First-principles data

| compound | symmetry | system | functional | remark | lowest optical phonon at the zone centre (negative if imaginary) [cm⁻¹] |
|---|---|---|---|---|---|
| Mg3S2Se | I-4m2 | - | PBEsol | - | 79.85 |
| ZrB$_{2}$ | No. 191 | cell parameters taken from AlB$_{2}$ | revPBE | - | 564.5 |
| delta-TiN | - | uniaxially strained by +0.5% along [001] | r²SCAN | - | 505.3 |
| HgZn5Se2Te4 | P3m1 | - | Stillinger-Weber (force field) | - | 27.48 |
| Sn$_{5}$Sb | No. 8 | - | PET-OMAD-S (machine-learned potential) | - | 33.89 |
| Ni$_{5}$CoSi$_{2}$Ge | No. 38 | - | PET-OMat-S (machine-learned potential) | - | 134.2 |
| hexagonal close-packed Pd | - | - | PET-OMAD-S (machine-learned potential) | - | 76.88 |
| Cs2CuAlBr6 | Fm-3m | - | PET-OMAD-S (machine-learned potential) | - | 20.77 |
| Na$_{3}$P | No. 225 | cell parameters taken from Na$_{3}$As | PBEsol | - | 88.12 |
| hexagonal close-packed Li | - | under biaxial strain of +3.6% in the (11-20) plane | PBEsol | - | 95.21 |
| PbSrHf$_{2}$O$_{6}$ | No. 225 | - | PBEsol | - | -155.0 |
| Cr$_{2}$Tl | No. 139 | under biaxial strain of -1.5% in the (001) plane | PBEsol | - | 118.1 |
| Fe$_{2}$RuNi | No. 166 | - | SevenNet-0 (machine-learned potential) | - | 32.28 |
| Sr3ZrRuO7 | I4mm | - | SevenNet-l3i5 (machine-learned potential) | - | 42.95 |
| cubic perovskite CsCaCl$_{3}$ | No. 221 | - | r²SCAN | - | 50.00 |
| ordered Cd$_{0.5}$Zn$_{0.5}$Te | No. 156 | - | PET-OMat-S (machine-learned potential) | - | 33.88 |
| MoSSe | - | two-dimensional crystal, isotropic in-plane strain of +2% | PET-OMAD-S (machine-learned potential) | - | 128.2 |
| CdZnSeTe | No. 160 | - | PBE | - | 39.23 |
| Hf$_{4}$Mo$_{2}$BN | No. 164 | - | PET-OMat-S (machine-learned potential) | - | 19.67 |
| Cd4SSe2Te | P3m1 | +2% biaxial strain in the (0001) plane, other dimensions held | PBEsol | - | 27.38 |
| Cd2SeTe | P3m1 | -1.6% biaxial strain in the (0001) plane | PET-OMat-S (machine-learned potential) | - | 30.27 |
| PdAl2Ge2 | P-3m1 | - | PET-OMat-S (machine-learned potential) | - | 89.33 |
| FeSi-type OsSi | - | under biaxial strain of -1% in the (111) plane | MACE-MPA-0 (machine-learned potential) | - | 84.98 |
| Hf3Zn | Pmm2 | - | PBEsol | - | 53.29 |
| ordered GaP$_{0.5}$As$_{0.5}$ | No. 6 | - | r²SCAN | - | 63.34 |
| HfTi2VO8 | P2 | - | MACE-MPA-0 (machine-learned potential) | - | -118.4 |
| ordered Sn$_{0.125}$Ge$_{0.125}$Si$_{0.75}$ | No. 160 | - | GFN1-xTB (tight binding) | - | 59.47 |
| Y$_{4}$GaN$_{5}$ | No. 166 | - | MACE-MPA-0 (machine-learned potential) | - | 58.94 |
| Cu$_{3}$Pb | No. 187 | - | PBEsol | - | 90.57 |
| MgCd$_{2}$PAs | No. 156 | uniaxially strained by +3.6% along [11-20] | PBEsol | - | 67.22 |
| WMoSe4 | P-6m2 | -0.8% biaxial strain in the (0001) plane | GFN1-xTB (tight binding) | doubtful: it relaxed to a cell whose proportions differ from the given one's by over 8% | 21.45 |
| half-Heusler TiPtGe | F-43m | - | r²SCAN | - | 196.2 |